Calculated properties

| compound | space group | case | method | V/N [Å³ per atom] |
|---|---|---|---|---|
| zinc metatitanate | Cmc21, no. 36 | -1.5% [010] uniaxial strain | SevenNet-0+D3(BJ) (machine-learned potential) | 10.6 |
| AlRhF6 | R-3, no. 148 | - | MACE-MPA-0+D3(BJ) (machine-learned potential) | 11.5 |